DFT results

With TASK, we obtain for TiPd2 [I4/mmm] a density of states within about 0.4 eV of the Fermi energy of 0.544 states/eV per atom. Calculations on a (100) film of SrZn2As2 (about 8 Å thick (on the ordered crystal's own axes), with P for the outermost As) with SG4 yield a calculated smallest direct gap of 0.158 eV. Calculations on Mn substituting for Cu (4-fold site) in alpha-Cu3V2O8 [P-1] (1 in 6) with r2SCAN meta-GGA yield a lattice parameter a of 5.162 Å, a unit cell dimension b of 5.331 Å, a length of lattice vector c of 6.520 Å, an average distance from the dopant site to its 4 nearest neighbors of 1.890 Å and a relative change in mean atomic volume of 0.165 %. With r2SCAN meta-GGA, we obtain for CoNi3Cu2 (0001) [#164] (6.1 Å thick) a density of states within about 0.2 eV of the Fermi energy of 0.934 states/eV per atom, an electron spin polarization in an energy window around EF of -81.31 % and a largest single-site spin moment (m_max) of 2.154 μB.